First-principles data

Formula & Symmetry & Case & Functional & Calculated bandgap [eV] \\
\hline
(101)-oriented tetragonal intermetallic NbAu$_4$ surface & I4/m & 10.5 Å thick layer & hybrid DFT (HSE06) & 0.00 \\